| Compound | Space group | System | Method | Remark | Result | observed |
|---|---|---|---|---|---|---|
| CuAu-ordered CuGaS2 | P-4m2 | - | DFT (PBEsol) | - | elastic modulus C33 118.7 GPa; elastic modulus C44 51.49 GPa; ν (Hill average) 0.315; speed of sound (longitudinal, polycrystalline) 5.531 km/s; S-wave velocity of the polycrystalline material 2.875 km/s; Debye temperature ΘD from the average sound velocity 363.7 K | CuGaS2 (I-42d): Debye temperature = 356 K (single crystal) |
| AlB3P2Sb2 | Cmm2, #35 | P = 6 GPa | MS1 | - | near-Fermi-level density of states (DOS, window half-width ≈ 0.2 eV) 0.019 states/eV per atom | - |
| FeCo2PdN | P4/mmm | - | MACE-MPA-0 (machine-learned potential) | without LO-TO splitting | highest phonon wavenumber at q = 0 (without LO–TO splitting) 421 cm^-1 | - |
| Al5TaTi2 | Pmm2, #25 | - | HSE06 hybrid DFT | without LO-TO splitting | highest phonon wavenumber at q = 0 (without LO–TO splitting) 362 cm^-1 | - |
| Au3VTe4 | P-43m | - | DFT (PBEsol) | - | volume 29.3 Å3/atom | - |
| Zn2Cd3Te5 | Imm2, #44 | - | PET-OMat-S+D3(BJ) (machine-learned potential) | - | Voigt–Reuss–Hill shear modulus 15.76 GPa; E_Hill 42.05 GPa; ν (Hill average) 0.334; speed of sound (longitudinal, polycrystalline) 3.316 km/s; S-wave velocity of the polycrystalline material 1.655 km/s; Debye temperature ΘD from the average sound velocity 174.3 K | - |
| Ca2SrAs2 | P-3m1, #164 | - | DFT (PBEsol) | - | Debye temperature ΘD from the average sound velocity 264.4 K | - |
| Sn2Pd2Ba | C2/m, #12 | - | r2SCAN meta-GGA | - | near-Fermi-level density of states (DOS, window half-width ≈ 0.2 eV) 0.523 states/eV per atom; Drude plasma energy ħω_p averaged over directions 4.319 eV; direction-averaged ρλ 17.22 10⁻¹⁶ Ω m² | - |
| ZrWTi2Si4 | Pm | - | PET-OMAD-S (machine-learned potential) | - | ΔHf -0.71 eV/atom | - |
| NiGeO3 | R3c | - | r2SCAN50 | not the ground state | maximum atom-resolved spin moment 1.820 μ_B | - |
| Ti3W2V | P4/mmm | - | SevenNet-0 (machine-learned potential) | not the ground state | wavenumber of the lowest-lying optical phonon at the Brillouin zone centre (negative if imaginary) 54.84 cm^-1 | - |
| CrWTa4 | P4/mmm, #123 | - | PBEsol+DMFT | - | largest lasting magnetic moment of any d shell in the paramagnetic regime 0.415 μ_B; largest instantaneous d-shell moment m_inst 1.924 μ_B; mass enhancement m*/m 1.125 | - |
| cubic rhenium(VI) oxide | - | +1.5% uniaxial deformation along [111] | DFT (PBEsol) | - | ρph(300 K) in the ab plane 5.364 uOhm cm; phonon-limited electrical resistivity ρc at 300 K 5.118 uOhm cm; electron-phonon mass enhancement parameter λ 0.203; electronic MFP λe (T = 300 K) 25.93 nm | unstrained ReO3 (Pm-3m): resistivity = 10 μΩ cm (300 K) |
| La3GeSeS | C2, #5 | - | r2SCAN+SOC | - | volume 28.5 Å3/atom | - |
| HgAg2SiSe3Te | Cm, #8 | (001) biaxial strain, ε = +0.75% | vdW-DF3-opt2 | - | near-Fermi-level density of states (DOS, window half-width ≈ 0.2 eV) 0.072 states/eV per atom | - |
| W2YSi2C | P4/mmm, #123 | - | HSE06 hybrid DFT | doubtful: it includes the strain energy of another functional's geometry | ΔHf -0.39 eV/atom | - |
| WC-type niobium(III) nitride | - | P = 5 GPa | HSE06 hybrid DFT | - | near-Fermi-level density of states (DOS, window half-width ≈ 0.2 eV) 0.026 states/eV per atom | - |
| PtSnS2Se2 | P3m1, #156 | - | HSE06+D3(BJ) | doubtful: it includes the strain energy of another functional's geometry | ΔHf -0.47 eV/atom | - |
| ZnRu2V | P4/mmm, #123 | P = 12 GPa | HSE06 hybrid DFT | - | calculated energy band gap 0.00 eV | - |
| InAgPdHf | F-43m, #216 | - | DFT (PBEsol) | - | wavenumber of the lowest-lying optical phonon at the Brillouin zone centre (negative if imaginary) 103.5 cm^-1; electron-phonon mass enhancement parameter λ 0.410; electronic MFP λe (T = 300 K) 5.683 nm | - |
| SnCd3Se4 | I-42m, #121 | -2% uniaxial deformation along [100] | DFT-LDA | - | volume 29.2 Å3/atom | - |
| LiGaI4 | I-4 | - | r2SCAN meta-GGA | - | static k value 4.9 | - |
| CdCu2SiSe4 | I-42m, #121 | - | PET-OMat-S+D3(BJ) (machine-learned potential) | without LO-TO splitting | highest phonon wavenumber at q = 0 (without LO–TO splitting) 411 cm^-1 | - |
| ZnIn2Zr3 | P4/mmm, #123 | - | DFT-LDA | - | volume 19.5 Å3/atom | - |